Formula & Symmetry & Theory & Result & experimental value \\
\hline
Cr2PaNpO8 & No. 5 & r2SCAN+U & magnetic moment on the neptunium atom 1.80 μ_B & - \\
Bi3InO6 & No. 148 & DFT-r2SCAN & B/G ratio 2.14; longitudinal acoustic velocity 3.66 km/s; transverse sound velocity 1.96 km/s; mean sound velocity vm 2.19 km/s; Debye temperature 256 K; minimum lattice thermal conductivity 0.65 W m-1 K-1 & - \\
MnInAlF6 & No. 149 & GW (G0W0@r2SCAN) & theoretical E_gap 6.72 eV & - \\
Ba2RhPt3Ga4 & No. 115 & DFT-r2SCAN & average net Bader charge per Ba atom 1.29 e; average net Bader charge per Rh atom -0.61 e; average net Bader charge per Pt atom -1.23 e; average net Bader charge per Ga atom 0.43 e & - \\
SrPuCl4 & No. 15 & r2SCAN+U & size of the spin moment per plutonium atom with spin-orbit interaction included 5.25 μ_B; total spin magnetic moment with spin-orbit coupling 5.88 μB per formula unit & - \\
CaPtAuSb2 & P21/m & DFT-r2SCAN & density of states at the Fermi level 0.26 per eV per atom & - \\
orthorhombic Bi2WO6 & No. 29 & DFT-r2SCAN & theoretical density 9.28 g cm⁻³ & density 9.5 g/cm³ \\
YHfRu2 & Fm-3m & DFT-r2SCAN & Y 4d orbital occupancy per atom 2.2; occupied Y 4d band center relative to the Fermi level -2.26 eV; Hf 5d orbital occupancy per atom 2.7; occupied Hf 5d band center relative to the Fermi level -2.17 eV; Ru 4d orbital occupancy per atom 7.4; occupied Ru 4d band center relative to the Fermi level -1.91 eV & - \\
RbCeZn2Br8 & No. 148 & DFT-HSE06 & largest magnitude of the magnetisation integrated over one Ce-centred atomic sphere 0.99 μ_B & - \\
LaPd7Bi2 & No. 139 & DFT-r2SCAN & unscreened plasma energy of the conduction electrons 3.67 eV; lowest principal unscreened plasma frequency 3.49 eV; energy of the lowest plasmon mode 10.05 eV; solar absorptivity of the opaque material 44 %; fraction of daylight transmitted by a 10-nm-thick film 23 %; hyperbolic bandwidth 0.00 eV & - \\
calciotantite (CaTa4O11) & - & DFT-r2SCAN & me* (∥ ab) 12 mₑ; conduction-band effective mass along c 1.1 mₑ & - \\
Ca2Rh2Ga3 & No. 12 & DFT-r2SCAN & real part of the dielectric function at 633 nm -2.1; imaginary part of the relative permittivity at 633 nm 12 & - \\
La2MgRuO6 & No. 148 & DFT-r2SCAN & magnetic polarization J 0.19 T & - \\
CsFe2S3 & No. 63 & r2SCAN+rVV10 & shear modulus 13.5 GPa; modulus of elasticity 33.5 GPa; Poisson ratio (ν) 0.24; theoretical density 3.80 g cm⁻³; bulk modulus of elasticity 18.7 GPa; universal anisotropy 2.2 & - \\
Cr2FeZnN & No. 123 & DFT-r2SCAN & chromium 3d density of states at the Fermi energy per eV per chromium atom 0.48; iron 3d density of states at the Fermi energy per eV per iron atom 1.26; zinc 3d density of states at the Fermi energy per eV per zinc atom 0.012; nitrogen 2p density of states at the Fermi energy per eV per nitrogen atom 0.042 & - \\
Rb2SnI2Cl2 & No. 139 & r2SCAN+rVV10 shifted to the HSE06 gap & theoretical optical absorption onset relative to Eg 0.00 eV; threshold energy for direct absorption of 10 per micrometer 2.89 eV; direct contribution to the absorption coefficient at 589 nm 8.8 per μm; ideal solar cell efficiency for a 0.5 μm thick absorber with direct absorption only 24.8 % & - \\
Cr2O(PO4) & No. 15 & r2SCAN+U & average volume of chromium atoms by Bader partitioning 9.3 Å3; average volume of phosphorus atoms by Bader partitioning 2.8 Å3; average volume of oxygen atoms by Bader partitioning 13.6 Å3 & - \\
RbKVSe2S & No. 12 & r2SCAN+rVV10 & nearest-neighbour V–S distance 2.23 angstrom; nearest-neighbour V–Se distance 2.27 angstrom; nearest-neighbour K–Se distance 3.24 angstrom; nearest-neighbour Rb–Se distance 3.46 angstrom & - \\
Y4PdSn8 & No. 25 & DFT-r2SCAN & average net Bader charge per Y atom 1.59 e; average net Bader charge per Pd atom -1.11 e; average net Bader charge per Sn atom -0.66 e & - \\
CuSeO4 & No. 15 & r2SCAN+U & mean atomic volume 14.2 Å3/atom & - \\
CsBeF3 & Pnma & DFT-r2SCAN & E_f -3.38 eV per atom & - \\
Cs4Bi2O5 & No. 8 & r2SCAN+rVV10 & average volume of cesium atoms by Bader partitioning 35.6 Å3; average volume of bismuth atoms by Bader partitioning 31.2 Å3; average volume of oxygen atoms by Bader partitioning 18.6 Å3 & - \\
KAl3(SO4)2(OH)6 & No. 166 & r2SCAN + spin-orbit coupling & valence-band spin splitting 0.00 meV; α (VB spin splitting) 0.00 eV Å; conduction-band spin splitting 0.00 meV; conduction-band spin-splitting coefficient α 0.00 eV Å & - \\
ZrSnSe3 & C2/m & r2SCAN+rVV10 & 44 component of the elastic stiffness tensor in Voigt notation 20.3 GPa; 55 component of the elastic stiffness tensor in Voigt notation 8.6 GPa; 66 component of the elastic stiffness tensor in Voigt notation 13.3 GPa; 15 component of the elastic stiffness tensor in Voigt notation 5.0 GPa; 25 component of the elastic stiffness tensor in Voigt notation -4.6 GPa; 35 component of the elastic stiffness tensor in Voigt notation -0.4 GPa & - \\